C₇H₄BrNS in P2₁, no. 4 (external pressure of 4.5 GPa) was studied in r2SCAN+D3(BJ), where its atomic volume equals 10.2 Å³/atom.
Within SevenNet-0+D3(BJ) (machine-learned potential), C$_{12}$H$_{10}$Cl$_2$CdN$_2$O$_4$ in P$\bar{1}$ (remark: without LO-TO splitting) is found to have a top zone-centre optical mode of 3220 cm⁻¹.